C18H10Cl2N2O4 in P21/c by r2SCAN+rVV10 => mean Bader charge (C) 0.32 e, mean Bader charge (H) 0.20 e, mean Bader charge (O) -1.18 e, mean Bader charge (N) -1.29 e, mean Bader charge (Cl) -0.20 e
Ho3Co2Ge4 in C2/m by r²SCAN => mean Bader charge (Ho) 1.53 e, mean Bader charge (Co) -0.37 e, mean Bader charge (Ge) -0.96 e
BaMgPd2Zn2 in P-3m1 by r²SCAN => mean Bader charge (Ba) 1.24 e, mean Bader charge (Mg) 1.57 e, mean Bader charge (Pd) -1.25 e, mean Bader charge (Zn) -0.15 e
Sc5Au4Sn in P4/mmm by r²SCAN => mean Bader charge (Sc) 1.59 e, mean Bader charge (Au) -1.67 e, mean Bader charge (Sn) -1.29 e